DFT results

bilayer of α-In2Se3-type In2Te3 (fourfold side down) in AbBcA AcCbA stacking, sites lettered from the bottom, anions in capitals
functional: r²SCAN+rVV10
remark: not checked against measurements; rough, as the gap is nearly or fully closed; a layer's own planes slip at some shifts, so it may keep its form only by symmetry
energy of this stacking minus that of AbBcA BaAcB stacking: 110.02 meV per unit cell
interlayer distance between facing atomic planes: 4.225 Å
potential step ΔV (upper minus lower vacuum): -1863.2 mV